Nb$_{2}$HfPb$_{3}$O$_{9}$ (space group #65), on the lattice of Pb3HfTi2O9 / DFT-LDA / density of states within about 0.4 eV of the Fermi level 0.286 states/eV per atom
NaO (space group #221) / r2SCAN+rVV10 / density of states within about 0.4 eV of the Fermi level 1.095 states/eV per atom
PdPtRu$_{2}$Si$_{8}$ (space group #160), at 6 GPa / DFT (PBE) (remark: doubtful: the average over energy may be far from the value at the Fermi level itself, and can even change the other way) / density of states within about 0.4 eV of the Fermi level 0.335 states/eV per atom
VNb$_{3}$O$_{8}$ (space group #10), -4.5% biaxial strain in the (001) plane, other dimensions held / DFT (PBE) / density of states within about 0.4 eV of the Fermi level 0.431 states/eV per atom / spin polarisation near the Fermi level 33.63 % / largest spin moment on one atom 1.558 μB / energy relative to the unstrained cell 67.78 meV/atom / mean in-plane stress, positive in tension -20.39 GPa
Sn$_{7}$Si$_{5}$ (space group #156) / rVV10 (remark: doubtful: the k-mesh, or the interpolation on it, may be too coarse) / density of states within about 0.4 eV of the Fermi level 0.196 states/eV per atom
ordered W$_{0.75}$Mo$_{0.25}$Te$_{2}$ (space group #6), -3% uniaxial strain along [100] / DFT-LDA / density of states within about 0.4 eV of the Fermi level 0.269 states/eV per atom
W$_{3}$NbS$_{4}$Se$_{4}$ (space group #6), -0.75% uniaxial strain along [010] / PBE+D3(BJ) / density of states within about 0.4 eV of the Fermi level 0.257 states/eV per atom / energy relative to the unstrained cell 0.708 meV/atom / uniaxial stress, positive in tension -1.502 GPa
α-Ta$_{5}$Si$_{3}$ / r2SCAN meta-GGA / density of states within about 0.4 eV of the Fermi level 0.340 states/eV per atom